Computed values

Q: What does B3LYP-D4/C-PCM with 12 explicit outer waters give for the uncharged aqueous species [Ti(C2H4NO2)2(OH)2] (octahedral, singlet, ligand bound by 2 amine N and 2 carboxyl O; ligand, in any protonation state: glycinate)?
A: The mean coordination bond length ⟨Ti–O(carboxyl)⟩ is 2.006 angstrom, the mean titanium–amine nitrogen bond length is 2.239 angstrom, the mean Ti–OH bond distance is 1.812 angstrom, the number of hydrogen bonds donated to outer-sphere water molecules is 4 and the number of H-bonds accepted from outer-shell waters is 4.